PET-OMAD-S (machine-learned potential) run on HfTaNb in P3m1, (11-20) facet, 7.0-Å-thick slab finished: surface energy = 2.0 J/m2
r2SCAN meta-GGA run on ordered MnP0.5As0.5 in Pmn2_1 finished: density of states within about 0.4 eV of the Fermi level = 0.500 states/eV per atom, spin polarisation near the Fermi level = -21.48 %, largest spin moment on one atom = 2.099 μB
r²SCAN+D3(BJ) run on BaB2GeO6 in R-3 finished: formation energy = -2.6 eV/atom
DFT (PBEsol) run on MgScCuZn in F-43m, (1 1 0) facet, 9.0-Å-thick slab finished: surface energy = 1.3 J/m2
HSE06 hybrid DFT run on K2LiSb in Cmcm, neutral Sb vacancy, 32-atom cell (remark: doubtful: the moment doesn't fit the electron count, so bands are partly filled on this k-mesh) finished: calculated widest gap near the Fermi level = 0.484 eV, calculated gap between filled and empty levels = 0.000 eV, net spin moment of the cell = 0.753 μB, largest spin moment on one atom = 0.026 μB
HSE12s run on Mo5Ru8Co in Cm finished: density of states within about 0.4 eV of the Fermi level = 0.765 states/eV per atom
r²SCAN+D3(BJ)-ATM run on Na3ScF6 in P21/c, Cd substituting for Sc, 1 in 4 finished: substitution energy = 10.5 eV
rVV10 run on Sc2NbZn in P4/mmm, (1 1 0) facet, 8.7-Å-thick slab finished: work function = 4.0 eV
BEEF-vdW run on Sc3Cu2 in P4/mmm, (1 0 1) facet, 12.6-Å-thick slab (remark: doubtful: it includes the strain energy of another functional's geometry) finished: surface energy = 1.5 J/m2
r²SCAN+rVV10 run on LaPtCu4 in P-6m2, Ag-for-Pt substitution (AgPt), 1 in every 6 substituted finished: substitution energy = 1.7 eV
HSE06 hybrid DFT run on Ru4Al3B2 in P4/mmm, Ga-for-Al substitution (GaAl) (next to 2 Al, 4 B and 8 Ru), 1 in every 12 substituted finished: density of states within about 0.4 eV of the Fermi level = 0.158 states/eV per atom
r2SCAN meta-GGA run on LiMgPdSn in F-43m, (1 1 0) facet, 9.1-Å-thick slab finished: mean distance to the nearest neighbour = 2.716 Å, distance between the film's outermost nuclei = 8.885 Å, shortest distance between two atoms = 2.592 Å
r²SCAN+D3(BJ) run on ordered Sb2Te0.5Se2.5 in Cm (remark: doubtful: the gap is so narrow that the bands may be inverted) finished: electron effective mass = 0.37 m_e
r2SCAN meta-GGA run on BaIrRhB2 in I-4m2, neutral native Ba interstitial (Ba_i), 25 atoms/cell finished: density of states within about 0.4 eV of the Fermi level = 0.346 states/eV per atom
r2SCAN meta-GGA run on MgCdZn2Te4 in P3m1 finished: formation energy = -0.7 eV/atom
DFT (PBEsol) run on KHgC2N2I in Cmcm, neutral missing I atom (VI), 28-atom simulation cell, with respect to the elemental phases finished: formation energy = 2.7 eV
HSE06 hybrid DFT run on HgGeSe in P3m1, (11-20) facet, 3.9-Å-thick slab finished: calculated band gap = 1.5 eV
r²SCAN+D3(BJ) run on La4H8Br3Cl in Pm finished: formation energy = -1.4 eV/atom
TM run on Y3AsTe2 in P-3m1 finished: density of states within about 0.4 eV of the Fermi level = 0.491 states/eV per atom
DFT (PBEsol) run on Fe4Pd4Ni5 in I4/m, (1 0 0) facet, 4.7-Å-thick slab (remark: doubtful) finished: spin polarisation near the Fermi level = -44.07 %
DFT (PBEsol) run on InGa3AlP4Sb in Pm finished: formation energy = -0.3 eV/atom
HSE06 hybrid DFT run on SrIr2CuGa4 in R-3m, (11-20) facet, 6.3-Å-thick slab finished: work function = 4.1 eV
HSE06 hybrid DFT run on MgNi2Si2 in I4/mmm, (1 0 0) facet, 11.4-Å-thick slab finished: density of states within about 0.2 eV of the Fermi level = 0.331 states/eV per atom
r2SCAN meta-GGA run on Ga3Al3NAs5 in Pm, neutral missing Ga atom (VGa) (site 3 of 3), 24 atoms/cell finished: density of states within about 0.4 eV of the Fermi level = 0.312 states/eV per atom
HSE06 hybrid DFT run on Ta4WC5 in I4/mmm, (0 0 1) facet, 11.0-Å-thick slab (remark: doubtful) finished: work function = 3.4 eV
vdW-DF-C09 run on Ti3Ta2C4 in C2/m finished: density of states within about 0.2 eV of the Fermi level = 0.324 states/eV per atom
r²SCAN+rVV10 run on Be2SnSiP4 in I-4, (1 0 0) facet, 13.1-Å-thick slab (remark: doubtful: the gap is so narrow that the bands may be crossed or inverted) finished: calculated smallest direct gap = 0.303 eV
HSE06 hybrid DFT run on YSc2RhAl3Si2 in Amm2, neutral missing Sc atom (VSc), 36-atom simulation cell, with respect to the elemental phases (remark: doubtful: it includes the strain energy of another functional's geometry) finished: formation energy = 3.3 eV
HSE06 hybrid DFT run on Ca5P3H in P63/mcm, neutral Ca vacancy (14-fold site), 36-atom cell finished: calculated widest gap near the Fermi level = 1.369 eV
optPBE-vdW run on Co7Ga3 in C2/m, (1 1 0) facet, 7.6-Å-thick slab finished: work function = 4.8 eV
PET-OMat-S (machine-learned potential) run on ScFe4Si2 in P4_2/mnm, (0 0 1) facet, 9.3-Å-thick slab finished: surface energy = 2.4 J/m2
r²SCAN+D3(BJ) run on HfBiTe in R-3m, sheet, 4 layers finished: calculated band gap = 0.0 eV